DFT (r2SCAN) run on substitutional Mn on Al sites at the Σ3 (112)[1-10] STGB in CsCl-structured NiAl, 1.24 solute atoms per nm² (remark: not checked against measurements) finished: energy of segregation from the same kind of site in bulk NiAl to the most stable site (negative if bound) = -0.15 eV